S vacancy with added 2 F near the interface of amorphous SiO2 on monolayer MoS2, located in the single layer of MoS2, 1.5 Å off interface #1 | HSE06+D3(BJ) (remark: one site in one model; the defect moves or rebonds away from this site; includes a wider rearrangement of the stack; not checked against measurements) | binding energy (positive if bound) relative to 2 separate atoms of interstitial F 0.3 Å into the amorphous SiO2 (Fermi level at mid-gap of monolayer MoS2): 1.58 eV